Relaxed structures from a DFT study of the reaction Ta(CH3)3Cl2* → Ta(CH3)3Cl* + Cl* on Al-terminated Al3Ta(110) precovered with 17.2 H per nm²

They can include metastable forms and reference structures, such as a clean host or a free molecule. Learned potentials proposed many of the starting structures, and made any amorphous part.

A slab (Al66H24Ta18), relaxed in rev-vdW-DF2 with the first 48 atoms held:
108
Lattice="10.8783 0 0 -2.7196 12.8247 0 0 0 27.5" pbc="T T F"
Al 1.36 2.138 6
Al 4.079 2.138 6
Al 6.799 2.138 6
Al 9.518 2.138 6
Al -1.36 6.412 6
Al 1.36 6.412 6
Al 4.079 6.412 6
Al 6.799 6.412 6
Al -1.36 10.687 6
Al 1.36 10.687 6
Al 4.079 10.687 6
Al 6.799 10.687 6
Al 0 0 7.36
Ta 2.72 0 7.36
Al 5.439 0 7.36
Ta 8.159 0 7.36
Ta 0 4.275 7.36
Al 2.72 4.275 7.36
Ta 5.439 4.275 7.36
Al 8.159 4.275 7.36
Al 0 8.55 7.36
Ta 2.72 8.55 7.36
Al 5.439 8.55 7.36
Ta 8.159 8.55 7.36
Al 1.36 2.138 8.72
Al 4.079 2.138 8.72
Al 6.799 2.138 8.72
Al 9.518 2.138 8.72
Al -1.36 6.412 8.72
Al 1.36 6.412 8.72
Al 4.079 6.412 8.72
Al 6.799 6.412 8.72
Al -1.36 10.687 8.72
Al 1.36 10.687 8.72
Al 4.079 10.687 8.72
Al 6.799 10.687 8.72
Ta 0 0 10.079
Al 2.72 0 10.079
Ta 5.439 0 10.079
Al 8.159 0 10.079
Al 0 4.275 10.079
Ta 2.72 4.275 10.079
Al 5.439 4.275 10.079
Ta 8.159 4.275 10.079
Ta 0 8.55 10.079
Al 2.72 8.55 10.079
Ta 5.439 8.55 10.079
Al 8.159 8.55 10.079
Al 4.097 2.127 11.435
Al 6.811 2.139 11.427
Al 9.551 2.123 11.404
Al -1.344 6.412 11.439
Al 4.091 6.407 11.446
Al 6.82 6.438 11.437
Al -1.352 10.681 11.428
Al 1.39 10.662 11.434
Al 4.098 10.704 11.445
Al 6.811 10.69 11.425
Al 1.39 2.116 11.529
Al 1.369 6.432 11.47
Ta 8.179 8.503 12.749
Ta 8.206 0.004 12.769
Al 2.749 4.247 12.807
Al 8.278 4.171 12.779
Ta 0.069 4.284 12.842
Al 5.502 8.603 12.804
Ta 0.097 12.806 12.784
Al 2.814 12.758 12.836
Ta 5.527 4.295 12.911
Ta 2.785 8.576 12.851
Al -0.006 8.663 12.855
Al -2.635 12.81 13.02
H 4.193 1.133 13.308
H 4.224 3.07 13.264
H 1.45 12.036 13.93
H 6.914 4.913 14.013
H 4.056 9.423 13.964
Al 9.636 2.066 14.088
Al -1.229 6.457 14.128
Al -1.296 10.689 14.107
Al 7.016 10.66 14.111
Al 6.981 2.029 14.153
Al 1.513 6.494 14.186
Al 4.216 6.486 14.157
Al 6.984 6.734 14.319
Al 1.74 2.007 14.386
H -0.009 3.336 14.415
H 2.568 0.406 14.542
H 0.083 5.058 14.485
Al 1.323 10.301 14.491
H 8.134 0.058 14.597
H 4.837 4.714 14.568
H 2.394 8.22 14.603
H 8.035 8.335 14.583
Al 4.439 11.155 14.575
H 8.437 2.532 15.237
H 2.898 5.961 15.233
H 0.167 7.047 15.191
H 8.371 6.036 15.277
H 5.911 10.328 15.34
H 3.448 2.54 15.385
H 5.612 6.881 15.358
Al 4.973 3.136 15.535
H 6.034 1.71 15.56
H 1.04 1.927 15.828
H 3.659 11.296 15.949
H 1.341 10.453 16.074
H 5.343 3.851 16.908
